Within SCAN+rVV10, orthorhombic Ca1 In1 Mg1 [Pnma, #62] is found to have a near-Fermi-level density of states (DOS, window half-width ≈ 0.4 eV) of 0.588 states/eV per atom.

Within HSE06, cubic B1 Fe2 Rh6 [Fm3̄m, #225] is found to have a theoretical energy band gap of 0.00 eV.